{"formula": "Sc₄InGaN₆ (scandium indium gallium nitride)", "sg": "C2/m, no. 12", "case": "under biaxial strain of -4.5% in the (001) plane, other dimensions fixed", "xc": "PBE", "remark": "doubtful", "directional harmonic mean hole mass ⟨1/mh*⟩⁻¹ [mₑ]": 0.397, "strain energy Es [meV/atom]": 77.11}